KAgH2O2 in Pma2, No. 28 was studied in DFT-PBEsol, where its mean electron effective mass equals 0.54 m_e. Within DFT-PBE, TiTaW2Co12 intermetallic in Amm2, No. 38 (under biaxial strain of +0.75% in the (001) plane) is found to have a density of states within about 0.4 eV of the Fermi level of 0.946 states/eV per atom. Cd3SiS in P3m1, No. 156 (in the Ca3SiS lattice) was studied in DFT (r2SCAN), where its mean distance to the nearest neighbour equals 2.645 Å and its mean distance from the Cd site to its 10 nearest neighbours equals 3.431 Å. Within DFT (r2SCAN), beta-Si3N4 in P63/m (started as P63) is found to have a calculated band gap of 4.99 eV. As measured, Si3N4 (amorphous) has a band gap of 5.0 eV (approximate value). Sn2GeSi5 in Cm, No. 8 was studied in MACE-MPA-0 (machine-learned potential), where its bulk modulus equals 65 GPa. CdMnO2 in Pmmm was studied in DFT (r2SCAN), where its calculated band gap equals 0.42 eV. PtAgCuAl in Pmmm (+1% biaxial strain in the (001) plane) was studied in EAM (force field) (remark: doubtful: it relaxed to a cell whose proportions differ from the given one's by over 8%), where its energy relative to the unstrained cell equals 1.290 meV/atom and its mean in-plane stress, positive in tension equals 1.372 GPa. B4N3Sb in P3m1, No. 156 was studied in DFT-PBEsol, where its calculated band gap equals 0.00 eV. Within DFT-PBEsol, a 2D sheet of molybdenum dioxide is found to have a formation energy of -2.03 eV/atom. Within DFT (r2SCAN), GeHfO3 in Amm2, No. 38 is found to have a hole mass (harmonic mean over directions) of 0.831 m_e. Within DFT-PBEsol, Ni3Cu3Sn2 in Amm2 (+2.4% biaxial strain in the (001) plane) is found to have a longest distance from Cu to its first shell of neighbours of 2.990 Å and a strain normal to the (001) plane of -2.295 %. TiMoS3Se in P3m1, No. 156 ([11-20] axis strained uniaxially by -0.5%) was studied in GFN1-xTB (tight binding) (remark: doubtful: it relaxed to a cell whose proportions differ from the given one's by over 8%), where its volume equals 18.1 Å³/atom.